Computed values

## OsUNaO6 (Cm)
r2SCAN results
volume per atom: 13.6 Å³ per atom

## U2BaS4 (I-42d)
PBE results
volume per atom: 23.0 Å³ per atom

## Os2Na2O9 (R-3)
r2SCAN results
magnetization M: 0.00 μB per atom

## NaBeP (P4/nmm)
DD-r²SCANH results
calculated VBM–CBM gap: 2.64 eV

## MoNb2TaS2 (P4mm)
r²SCAN+rVV10 results
magnetization M: 0.00 μB per atom

## EuRb8Te5 (I-4)
PBE results
formation energy: -1.04 eV atom⁻¹

## CuAgK2F6 (C2/m)
r2SCAN results
magnetization M: 0.00 μB per atom

## CsAtF (I4/mmm)
HSE06 results
calculated VBM–CBM gap: 2.15 eV

## Zn3RuY2 (P6_3/mmc)
r2SCAN results
volume per atom: 18.2 Å³ per atom

## Co2Na3O6 (Fdd2)
r2SCAN results
remark: the magnetic order is undecided
magnetization M: 0.27 μB per atom

## ReAg2I2Cl4 (P2_1/c)
r²SCAN+rVV10 results
maximum local moment m_max: 1.54 Bohr magnetons
saturation magnetisation μ_0M_s: 0.00 T
unsigned degree of spin polarisation at E_F: 0.0 %
energy of the lowest non-ferromagnetic order relative to the ferromagnetic state: -38 meV per magnetic atom

## Mn4Cu5F18 (C2)
r2SCAN results
volume per atom: 12.0 Å³ per atom

## Si3B2C3S2 (P3m1)
HSE06 results
calculated direct band gap: 3.98 eV

## K2BaSrAs2 (Pmn21)
a fit to the RPA's screening (on r²SCAN's bands) results
range-separation parameter of the model dielectric function: 1.12 Å⁻¹

## Na5LiBi3 (C2)
r2SCAN results
magnetization M: 0.00 μB per atom

## VTiP (P-62m)
r2SCAN results
modulus of rigidity (G): 120 GPa
elastic modulus: 295 GPa